Computed values

PET-OMAD-S (machine-learned potential) predicts that SnPbGe4S2Te4 (Cm, monoclinic) (+3% (001) biaxial strain) has a volume of 26.5 Å³ per atom.
r2SCAN-L predicts that intermetallic ZrAuGa (F-43m, cubic) has an energy of formation of -0.53 eV per atom.